First-principles data

| crystal | system | functional | mean distance from N to 3 Y neighbours (for the defect's N) [Å] |
|---|---|---|---|
| cubic yttrium oxide | oxygen monovacancy neighboring nitrogen replacing oxygen, defect charge -1, C1 point symmetry | RPBE at r2SCAN's lattice | 2.220 |